When the Ta-Co compound Ta7Co in Im-3m is calculated with HSE12s, the K_0 is 204 GPa.

When the Rh-Pt compound Rh5Pt in P-62m (in the Pd5Pt lattice) is calculated with PET-OMat-S (machine-learned potential), the K_0 is 158 GPa.

We ran MACE-MPA-0 (machine-learned potential) on HgMn6S7 (mercury manganese sulfide) in I-4m2 and found that its K_0 is 35 GPa.

We ran DFT-PBEsol on RbLi2LaCl6 (rubidium lithium lanthanum chloride) in R-3 and found that its K_0 is 15 GPa.

When B2AsBi in R3m (in the B2AsSb lattice) is calculated with DFT-r2SCAN, the K_0 is 139 GPa.

We ran DFT-PBEsol on AuBiS in P1 and found that its K_0 is 35 GPa.

When the Ta-Nb-Ir compound TaNbIr10 in C2/m is calculated with DFT-PBEsol, the K_0 is 356 GPa.

When the Ti-Pd-Cu-In compound TiPdCuIn in F-43m is calculated with PET-OMat-S (machine-learned potential), the K_0 is 127 GPa.

When Mg3Hg2Te5 (magnesium mercury telluride) in I-4m2 is calculated with PET-MAD-S 1.6 (machine-learned potential), the K_0 is 36 GPa.

We ran PET-OMat-S (machine-learned potential) on Sr3SnH2 in Cmcm and found that its K_0 is 29 GPa.

We ran MACE-MPA-0 (machine-learned potential) on TaNbInC (tantalum niobium indium carbide) in P-3m1 and found that its K_0 is 168 GPa.

We ran SevenNet-l3i5 (machine-learned potential) on the Nb-Ir-Ga compound NbIr3Ga2 in P4/mmm (under 5 GPa) and found that its K_0 is 251 GPa.

We ran DFT-PBEsol on the Ti-Co-Ir-Al compound TiCoIrAl in P4_222 and found that its K_0 is 211 GPa.

We ran MACE-MPA-0 (machine-learned potential) on Mg2CdSnSe4 in Pmm2 and found that its K_0 is 55 GPa.

We ran DFT-r2SCAN on the Ni-Pt-Cu compound NiPt5Cu4 in P4/mmm and found that its K_0 is 218 GPa.

When CaAuF5 (calcium gold fluoride) in P-1 is calculated with PBE0+SOC, the K_0 is 15 GPa.

We ran DFT-PBEsol on TiAlCo2 in P4/mmm and found that its K_0 is 193 GPa.

When the Mo-Ru-Ni compound Mo2Ru3Ni3 in P-6m2 is calculated with PET-OMat-S (machine-learned potential), the K_0 is 252 GPa.

We ran DFT-HSE06 on HfTa3 in Fm-3m and found that its K_0 is 171 GPa.

When C6H12N2O4Sn in C2/c is calculated with rVV10, the K_0 is 12 GPa.

When CsH3Cd2S2O10 in C2/m is calculated with DFT-PBEsol, the K_0 is 36 GPa.

When ZrNb2AlC2 (zirconium niobium aluminum carbide) in P6_3/mmc is calculated with PET-OMAD-S (machine-learned potential), the K_0 is 170 GPa.

When HfAuGa in P-62m is calculated with DFT-PBEsol, the K_0 is 143 GPa.

We ran MACE-MPA-0 (machine-learned potential) on Sc4Li3Zn in P4/mmm and found that its K_0 is 39 GPa.

We ran DFT-r2SCAN on Ni6AlGaSi4 in P6/mmm and found that its K_0 is 175 GPa.

When Ca2AgHgAs2 (calcium silver mercury arsenide) in P-6m2 is calculated with MACE-MPA-0 (machine-learned potential), the K_0 is 40 GPa.

We ran MACE-MPA-0 (machine-learned potential) on titanium orthosilicate in Cmmm and found that its K_0 is 249 GPa.

When Ni4Cd3Al in I4/mmm is calculated with DFT-HSE06 (remark: doubtful), the K_0 is 128 GPa.

When the Nb-Fe-Ir compound NbFeIr2 in P4/mmm is calculated with DFT-HSE06 (remark: doubtful), the K_0 is 266 GPa.

We ran EAM (force field) on the Pt-Pd-Co compound PtPdCo3 in Imm2 and found that its K_0 is 206 GPa.

When Mn2CuC (manganese copper carbide) in R-3m is calculated with PET-OMat-S (machine-learned potential), the K_0 is 139 GPa.

When the Mn-Fe-Pt-Ni compound Mn3Fe3Pt2Ni4 in P2/m is calculated with SevenNet-l3i5 (machine-learned potential) (remark: doubtful: it relaxed to a cell whose proportions differ from the given one's by over 8%), the K_0 is 235 GPa.